DFT results

| Compound | Case | Functional | Remark | Result |
|---|---|---|---|---|
| amorphous InGaZnO_x (In/Ga/Zn molar ratio 1/4/1) | O atom (bonded to 1 In, 1 Ga and 1 Zn; 3.41 Å from the defect) at an O vacancy (charge 0; the missing O was bonded to 2 Ga and 1 Zn; nearest metals Ga at 1.6 Å, Zn at 1.7 Å, Ga at 2.2 Å, Ga at 2.6 Å and In at 3.3 Å) | DFT-r2SCAN | such values missed their lab check; a learned potential made the glass | C_Q(¹⁷O) -3.94 MHz; η (EFG) 0.85 |
| amorphous indium zinc oxide with an atomic In:Zn ratio of 5:1 | O atom (bonded to 3 In; to 4 In without the defect; 1.44 Å from the defect) at an O vacancy (charge +2; the missing O was bonded to 4 In; nearest metals In at 2.2 Å, In at 2.2 Å, In at 2.4 Å, In at 2.4 Å and In at 3.0 Å) | HSE06 on r2SCAN geometries | such values missed their lab check; a learned potential made the glass | C_Q(¹⁷O) -3.52 MHz |